With DFT-r2SCAN, we obtain for a Zn atom (neighbours O at 1.97, 2.01, 2.03 and 2.10 Å; H at 1.83 Å; nearest metal Zn at 2.85 Å; 1.83 Å from the defect) at interstitial H (charge -1; as H on metal; nearest metals Zn at 1.8 Å, In at 1.9 Å, Zn at 2.4 Å, In at 3.3 Å and Zn at 3.4 Å) in amorphous indium gallium zinc oxide with an atomic ratio of In:Ga:Zn = 2:1:2 (remark: such values missed their lab check; a learned potential made the glass; usually not the lowest form at this charge) a QCC C_Q for Zn-67 of 14.8 MHz and an EFG tensor asymmetry of 0.65. Calculations on polar orthorhombic (Pca21) ZrO2 with La on 3.12% of the cation sites, Gd on 3.12% of the cation sites and compensating vacancies on 1.56% of the O sites (stress-free, one quasi-random Zr30LaGdO63 cell) with DFT-HSE06 (remark: not checked against measurements; 4f levels left out) yield a calculated bandgap energy (counting any defect levels) of 4.92 eV.